Computed values

V2S3 in P21/c | r2SCAN meta-GGA | shear modulus: 51.5 GPa | Young's modulus (Y): 124 GPa | Poisson's coefficient ν: 0.20 | D_calc: 3.82 g/cm3 | bulk modulus (K): 69.6 GPa | universal elastic anisotropy index: 0.14; vs experiment: V2S3 (phase not stated): density = 4.7 g/cm³ (specific gravity)
tetragonal Al₄Ta₂Y in I4/mmm, tetragonal | r2SCAN meta-GGA | shear modulus: 90.0 GPa | Young's modulus (Y): 219 GPa | Poisson's coefficient ν: 0.22 | D_calc: 7.23 g/cm3 | bulk modulus (K): 129 GPa | universal elastic anisotropy index: 0.24
monoclinic CH₅ClNO₃PZn in P2₁/c, monoclinic | r2SCAN+rVV10 | shear modulus: 14.1 GPa | Young's modulus (Y): 37.1 GPa | Poisson's coefficient ν: 0.32 | D_calc: 2.49 g/cm3 | bulk modulus (K): 33.3 GPa | universal elastic anisotropy index: 0.77
orthorhombic CoNa₂Se₂ in Ibam, orthorhombic | r2SCAN meta-GGA | shear modulus: 13.2 GPa | Young's modulus (Y): 34.6 GPa | Poisson's coefficient ν: 0.32 | D_calc: 3.81 g/cm3 | bulk modulus (K): 31.2 GPa | universal elastic anisotropy index: 0.52
trigonal F₆LiMoSr in P312, trigonal | r2SCAN+U | shear modulus: 21.4 GPa | Young's modulus (Y): 57.2 GPa | Poisson's coefficient ν: 0.33 | D_calc: 3.89 g/cm3 | bulk modulus (K): 57.8 GPa | universal elastic anisotropy index: 1.7
monoclinic F₄Na₂Pd in P2₁/c, monoclinic | r2SCAN meta-GGA | shear modulus: 17.5 GPa | Young's modulus (Y): 46.5 GPa | Poisson's coefficient ν: 0.33 | D_calc: 4.04 g/cm3 | bulk modulus (K): 41.4 GPa | universal elastic anisotropy index: 0.82
orthorhombic As₂CaPd in Cmcm, orthorhombic | r2SCAN meta-GGA | shear modulus: 20.1 GPa | Young's modulus (Y): 55.7 GPa | Poisson's coefficient ν: 0.38 | D_calc: 5.90 g/cm3 | bulk modulus (K): 75.9 GPa | universal elastic anisotropy index: 1.2
monoclinic Ba₅Si₄ in C2/m, monoclinic | r2SCAN meta-GGA | shear modulus: 17.7 GPa | Young's modulus (Y): 44.3 GPa | Poisson's coefficient ν: 0.25 | D_calc: 4.39 g/cm3 | bulk modulus (K): 26.8 GPa | universal elastic anisotropy index: 1.8